First-principles data

With RPBE, we obtain for interstitial B at the Σ5 (310)[001] symmetric tilt grain boundary in fluorite CoSi2 (one solute atom per 0.89 nm²) (remark: not checked against measurements) an energy of the solute at its most stable segregation site minus that at an interstitial site in bulk CoSi₂ of -2.37 eV.